DFT results

[DFT-PBEsol] MnCoS2 (R-3m, #166), (11-20) slab, 6.8 Å thick film (remark: doubtful): total magnetic moment per atom = 0.50 Bohr magnetons per atom
[DFT-r2SCAN] Ru2CoNi (Pmmm, #47), (110) slab, 6.3 Å thick film (remark: doubtful): total magnetic moment per atom = 0.41 Bohr magnetons per atom